Calculated properties

r2SCAN meta-GGA run on KLiHfF6 (P4/nmm) finished: ρ_calc = 4.19 g/cm^3, decomposition energy ΔE_d (compound minus competing phases) = 24 meV/atom, crystal binding energy relative to isolated atoms = 5.25 eV per atom
r2SCAN meta-GGA run on Cu2La2O5 (P4/mmm) finished: ρ_calc = 6.73 g/cm^3, decomposition energy ΔE_d (compound minus competing phases) = 106 meV/atom, crystal binding energy relative to isolated atoms = 5.62 eV per atom
HSE06 hybrid DFT run on Ag2SiP2 (I-42d) finished: net magnetic moment μ = 0.00 μ_B/atom
the Wannier-Mott model (on r2SCAN's masses and permittivity) run on Rb3SbAs6 (R3) finished: excitonic binding energy E_B from the Mott–Wannier model = 0.197 eV, a_exc (Wannier-Mott) = 7.9 Å